- amorphous SiO₂ with 4.1 OH/nm², reaction O-[C3H9Si]* + HfCp2Cl2 → O-Hf(C5H5)2Cl* + [C3H9Si]Cl (HfCp2Cl2 = dichlorobis(cyclopentadienyl)hafnium) at a full inhibitor layer of (dimethylamino)trimethylsilane (bound by SiMe3(NMe2) + H* → SiC3H9* + C2H7N; 2.8 per nm²), supercell area 1.45 nm², p_gas = 10 Pa: transition-state theory on optB88-vdW//r²SCAN+rVV10 (remark: not checked against measurements; a higher saddle may lie on the way; one patch of a glass that a learned potential made; the slab has a lower form; with estimated vibrations) Arrhenius activation energy for reaction from the adsorbed state (250 °C) 2.63 eV, log10 of the surface reaction rate constant relative to the adsorbed state, k in s⁻¹, T = 250 °C -14.8, log10 k_r (reverse reaction, k_r in s⁻¹) at 250 °C -4.6, base-10 logarithm of the reactive sticking coefficient, 250 °C -25.4
- gaseous GaCl3(SMe2), name: trichloro(dimethyl sulfide)gallium: ωB97M-V//ωB97X-D3(BJ) (remark: not checked against measurements) IP_vert 10.52 eV, IE_ad (cation made up of loosely associated fragments) 9.32 eV, EA_ad (anion is a loosely bound fragment complex) 1.11 eV, anion VDE (anion is a weakly bound complex of fragments) 3.49 eV
- the aqueous cleavage of the Si-Ge bond of Si(GeH3)(OH)2-GeH3 (a cluster model of SiGe) by HF, 3 further explicit waters, etchant at 1 mol/L, associative path: LC-ωPBE-D3(BJ)/SMD//B3LYP-D4 (remark: this method missed its lab check; the change with temperature is unreliable; ωB97M-V's barriers for Ge and SiGe are far above those from measured etch rates) log10(k_Eyring/s⁻¹) per bond at 80 °C with 1 mol/L etchant 0.7
- rs-GaN with 4.17 cation% Gd, zero stress, one Ga₄₆Gd₂N₄₈ special quasirandom structure (SQS): r²SCAN+rVV10 mean Bader charge on Ga atoms 1.74 e, mean Bader charge on Gd atoms 1.95 e, mean Bader charge on N atoms -1.75 e
- baddeleyite-type HfO₂, Fe interstitial (Feᵢ), charge state +3, 3 unpaired electrons, free-carrier scattering neglected, defect concentration 1 × 10²⁰ cm⁻³: r²SCAN + T-matrix and Boltzmann transport (remark: this method missed its lab check on dopants that give free carriers; the defect's scattering is probably a little low; leaves out scattering by the defect's spin or reorientation; the host's anharmonic force constants fit less well than usual) mean defect-induced phonon scattering rate at 1.5 THz 7.0 ns⁻¹, mean defect-induced phonon scattering rate at 2 THz 22 ns⁻¹, mean defect-induced phonon scattering rate at 3 THz 81 ns⁻¹, mean defect-induced phonon scattering rate at 4 THz 110 ns⁻¹, mean defect-induced phonon scattering rate at 6 THz 130 ns⁻¹, mean defect-induced phonon scattering rate at 8 THz 120 ns⁻¹
- second intermediate along the reaction coordinate for Si–O cleavage by NH₂O⁻ in water (SiO₂ modeled as a Si(OH)F₂-OSiH₃ cluster), 3 further explicit waters, etchant at 1 mol/L, associative path; at this point: adduct: B3LYP-D4/C-PCM internuclear distance of the scissile Si–O bond to the leaving group 1.763 Å
- SiMe3(NMe2) adsorbed on bare Mo(110), coverage 0.89 per nm², reacted: split into SiC4H12N (on Mo) and CH3 (on Mo), 1 Si-C bond opened: vdW-DF2 (remark: the same calculation in r2SCAN+rVV10 missed its lab check; other products may be lower) reactive adsorption energy from the gas (negative if exothermic) -1.20 eV
- Cl at the Σ11 (332)[11̄0] symmetric tilt grain boundary of fcc Cu, solute coverage of one atom per 1.20 nm²: PBEsol (remark: only its sign in r2SCAN was checked against measurements) effect of solute on work of separation, per solute atom, Rice-Wang (positive = cohesion-enhancing, negative = embrittling), without solute rearrangement to other surface sites -1.86 eV
- isolated system of one neutral indium atom and one neutral iridium atom, lowest-energy electronic solution found, head-on encounter, energy as E_CM: scalar-relativistic MP2 (remark: not checked against measurements; lacks spin-orbit coupling, which matters here) closest-approach distance at 1 eV 1.943 Å, closest-approach distance at 3 eV 1.868 Å, closest-approach distance at 10 eV 1.710 Å, closest-approach distance at 30 eV 1.505 Å, closest-approach distance at 100 eV 1.243 Å
- Ru(0001) with a (2×2) overlayer of 0.25 ML O in hcp hollow sites, inhibitor layer of aniline (bound by aniline → C6H6N* + ½ H2), simulation cell cross-section 1.76 nm²: r²SCAN+rVV10 (remark: this method missed its lab check on layers' densities and losses) saturation coverage θ_sat (filled until no sites remain or further molecules gain over 0.6 eV less than the first) 4.0 molecules per nm²
- 4-layer stack of GaS in AbbA BccB CaaC AbbA stacking, site letters run upward through the stack, cations lowercase and anions uppercase: r²SCAN+rVV10 (remark: not checked against measurements) interlayer E_bind (per interface) 15.55 meV/Å^2, potential step (top vacuum minus bottom vacuum) -30.8 mV, out-of-plane 2D polarisation (positive upwards) -0.273 pC/m
- the gas-phase abstraction WF6 + CH3 → WF5 + CH3F: PBE0-D3(BJ)//ωB97X-D3(BJ) (remark: the same calculation in ωB97M-V missed its lab check on activation energies; strong spin-orbit coupling is left out) ΔH‡(298 K) relative to separated reactants on the doublet surface 55.4 kJ mol⁻¹